According to r²SCAN on HSE06 geometries, a vacant nitrogen site in β-Si₃N₄ in P6₃/m (charge +2, spin 1/2, on the N site with 3 Si at a mean 1.73 Å, about Cs symmetry, nucleus: N with 3 Si at 1.68 to 1.76 Å, 4.71 Å from the atom with the most spin) (remark: this charge is never the stable one) has a quadrupole coupling eQVzz/h of ¹⁴N of -1.83 MHz and a net spin on the atom (in its Voronoi cell) of 0.042 electrons.